DFT results

| crystal | space group | theory | result |
|---|---|---|---|
| Ti2MnFeIr2Ga2 | P-4m2, no. 115 | r2SCAN | shear modulus 64.3 GPa; Young's modulus 171 GPa; lateral contraction ratio ν 0.33; ρ 10.8 g/cc; incompressibility K 169 GPa; elastic anisotropy (universal index) 3.9 |
| monoclinic terbium oxyhydroxide | - | r²SCAN shifted to the HSE06 gap | index of refraction at 589 nm for light polarized perpendicular to the ab-plane 1.83; b-axis refractive index at 589 nm 1.88; refractive index na at 589 nm 1.88 |
| Ni2ZrGe | P63/mmc | r2SCAN | shortest Ni–Ge distance 2.43 Å; shortest Ni–Zr distance 2.68 Å |
| SrMg2Pd3 | P6/mmm, no. 191 | r2SCAN | optical dielectric constant (real part, 633 nm) -11; imaginary part of the relative permittivity at 633 nm 10 |
| ScNiCu2 | I4/mmm | r2SCAN | 450 nm reflectance 53 %; 550 nm reflectance 53 %; 633 nm reflectance 54 %; 650 nm reflectance 54 % |
| Cd3(C4O4)2(OH)2 | C2/m, no. 12 | r²SCAN+rVV10 | C44 21.0 GPa; C55 25.4 GPa; C66 22.1 GPa; C15 12.9 GPa; C25 8.1 GPa; C35 15.4 GPa |
| Ba2P2TeO9 | P-1, no. 2 | r2SCAN | C45 -3.6 GPa; C46 6.4 GPa; C56 -1.5 GPa |
| Ti2Au3Zn | P-3m1, no. 164 | r2SCAN | mean Ti Bader volume 10.6 Å^3; mean Au Bader volume 22.1 Å^3; mean Zn Bader volume 11.9 Å^3 |